Simulation summary

According to DFT (PBE), a two-dimensional crystal of Al2TeSe has a calculated band gap of 1.80 eV.

According to HSEsol, a two-dimensional crystal of GeO has a calculated band gap of 3.17 eV.